crystal & space group & system & method & result \\
\hline
2H-tungsten(IV) telluride & P63/mmc & atomically thin sheet, 2 layers & PBE0@PBE & VBM depth below vacuum 5.16 eV \\
MnP-type palladium monogermanide & Pnma & Si_{Ge}, 25% Si & DFT (PBE) & density of states within about 0.4 eV of the Fermi energy 0.294 states/eV per atom \\